DFT results

VWO5 (space group Pm, #6)
functional: HSE03
net moment: 0.13 μB per atom

NaCl-type CrTe, (001)-oriented surface, 14.3 Å thick layer
functional: r2SCAN+rVV10
net moment: 2.00 μB per atom

PdAu, slab cut parallel to the (001) plane, ~12 Å thick ({111} of the parent cubic lattice), outermost Pd replaced by Ni
functional: DFT-PBEsol
net moment: 0.15 μB per atom

VGeSn (space group Fdd2), (010) surface, 6.7 Å film
functional: DFT-PBE
remark: doubtful
net moment: 0.27 μB per atom

clinopyroxene CaCoSi2O6
functional: HSEsol
net moment: 0.30 μB per atom

NiO (space group Fm-3m, #225)
functional: optB86b-vdW
remark: not the ground state; doubtful
net moment: 0.69 μB per atom

CrPd3Co2O6 (space group C2/m), (010) surface, 8.5 Å film
functional: DFT-PBEsol
net moment: 0.35 μB per atom

DyCoSi (space group Pnma, #62)
functional: DFT-PBE
net moment: 1.61 μB per atom

Ti3O5, slab cut parallel to the (001) plane, ~10 Å thick
functional: DFT-PBEsol
net moment: 0.00 μB per atom

AgTiGe, slab cut parallel to the (10-10) plane, slab thickness of about 12 Å, surface indexed in the ordered cell
functional: DFT-r2SCAN
net moment: 0.33 μB per atom

MnBi (space group P6_3/mmc, #194), (11-20)-oriented surface, 4.2 Å thick layer
functional: MS2
net moment: 1.76 μB per atom

BaFe2As2, slab cut parallel to the (101) plane, ca. 8 Å thick, outermost arsenic exchanged for bismuth
functional: DFT-PBE
remark: doubtful: the cells may be in different spin or electronic states, so their differences needn't come from the stated change
net moment: 0.95 μB per atom

HfTaTiRuO8 (space group P-1)
functional: DFT-PBEsol
net moment: 0.08 μB per atom

KCrSbAsS7 (space group P1, #1)
functional: DFT-r2SCAN
net moment: 0.27 μB per atom

MnTe (space group P63/mmc)
functional: DFT-HSE06
net moment: 2.05 μB per atom

MnTiS2Br2 (space group Pmm2, #25), 2D sheet, 1-layer
functional: DFT (LDA)
net moment: 0.80 μB per atom

magnesiochromite (MgCr2O4)
functional: DFT-PBEsol
remark: not the ground state
net moment: 0.86 μB per atom

ZrCrN2 (space group P-6m2, #187)
functional: DFT-HSE06
net moment: 0.51 μB per atom

MoNi, slab cut parallel to the (001) plane, t_film ≈ 11 Å, surface ∥ parent {001}_tet, Nb replacing the outermost Mo
functional: WC
net moment: 0.00 μB per atom

CoPd, slab cut parallel to the (001) plane, thickness ≈ 9 Å, indexed as {311} in the underlying cubic cell
functional: DFT-PBE
net moment: 1.13 μB per atom

NiO8Cl2 (space group R-3, #148), 2D sheet, 1-layer
functional: LDA+U
net moment: 0.18 μB per atom

Heusler MnNi2Sb (space group Fm-3m)
functional: DFT-r2SCAN
net moment: 1.05 μB per atom
measured: saturation moment per atom 0.825 μB

Ni (space group Fm-3m), (111) surface, 7.9 Å film
functional: DFT-PBEsol
net moment: 0.62 μB per atom

MoFeCuMg (space group P4mm), (110) surface, 7.5 Å film
functional: DFT-PBEsol
net moment: 0.64 μB per atom

TaVTe5Se3 (space group P1)
functional: TPSS
net moment: 0.08 μB per atom

NiFe, (101) film, about 8 Å thick, with Mn for the outermost Fe
functional: DFT-PBE
net moment: 1.90 μB per atom

B20 MnSi (space group P2_13, #198), (001)-oriented surface, 4.4 Å thick layer
functional: DFT (LDA)
net moment: 0.97 μB per atom

Co3Pd (space group Imm2, #44), (100)-oriented surface, 3.9 Å thick layer
functional: DFT-PBE
net moment: 1.51 μB per atom

VCrF6 (space group R-3, #148)
functional: DFT (LDA)
net moment: 0.62 μB per atom

CrSBr, sheet
functional: DFT-PBEsol
net moment: 1.00 μB per atom

ThCr2Si2-type SrCo2P2, (101)-oriented surface, 3.5 Å thick layer
functional: DFT (LDA)
net moment: 0.29 μB per atom

MnPdGe, slab cut parallel to the (10-10) plane, ca. 10 Å thick, outermost palladium exchanged for platinum
functional: DFT (LDA)
net moment: 1.14 μB per atom